First-principles data

Calculations on a (10-10) slab of hexagonal Zn3Ni2PtZr3 (P-62m, #189) (6.0 Å thick film) with HSE06 yield a DOS near E_F (about ±0.2 eV) of 0.693 states/eV per atom.
With HSE06, we obtain for a neutral W-on-Mo antisite (site 2 of 3) in WMo3Se2Te6 (Cm) (24-atom cell, from the pure elements) (remark: doubtful: it includes the strain energy of another functional's geometry) a formation energy of 0.49 eV.
Calculations on a (010) slab of monoclinic GaZnAgS3 (Cm, #8) (7.6 Å thick film) with HSE06 yield an E_vac − E_VBM of 6.65 eV.
Calculations on the (100) surface of Mg2MnSe3 (Imm2) (6.3 Å film) with optPBE-vdW (remark: not the ground state) yield an electron affinity (EA) of 4.47 eV.